Calculated properties

Formula	Symmetry	Method	Mean electron effective mass [electron masses]
Rb2PbSnSb2	P3m1	r2SCAN+rVV10	0.17
monoclinic RbGa(SeO4)2	C2/m	r2SCAN	0.58